Calculated properties

DFT-r2SCAN run on Sn(PF6)2 (space group Pa-3) finished: peak separation of the ¹¹⁹Sn quadrupole doublet = 0.03 mm/s